HSE06 at r²SCAN's lattice gives a hydrogen interstitial defect in c-Si (charge +1, D3d symmetry) a H–Si separation averaged over 2 neighbours of the defect's hydrogen atom (64-site supercell, single-k-point sampling) of 1.578 angstrom.
PBEsol at r²SCAN's lattice predicts that a hydrogen interstitial defect next to a titanium dopant on a silicon site in beta-Si3N4 in No. 176 (charge -2, Cs symmetry) has a H–Si separation averaged over 2 neighbours of the defect's hydrogen atom (84-site supercell, single-k-point sampling) of 1.762 angstrom.
HSE06 at r²SCAN's lattice predicts that a hydrogen interstitial defect next to an oxygen dopant on a carbon site in 4H-SiC (4H polytype, charge -1, C1 symmetry) has an interatomic distance d_H–Si from the defect H, averaged over 2 adjacent Si atoms of 1.635 angstrom and a length of the shortest O–Si bond at the defect center of 1.625 angstrom.